Ge<sub>2</sub>Sc<sub>2</sub>Te<sub>5</sub> (P-3m1) (P-3m1 ordering, 0% unlike pairs) was studied in vdW-DF-cx, where its density of states within about 0.4 eV of the Fermi level equals 0.501 states/eV per atom and its energy relative to the P-3m1 order with 29% unlike pairs equals 72.06 meV/atom.
Within DFT (LDA), SSeW (P-3m1) is found to have a shear modulus (Hill average) of 52.09 GPa, a Young's modulus (Hill average) of 124.6 GPa, an elastic constant C11 of 236.5 GPa, an elastic constant C12 of 50.24 GPa and an elastic constant C13 of 16.26 GPa.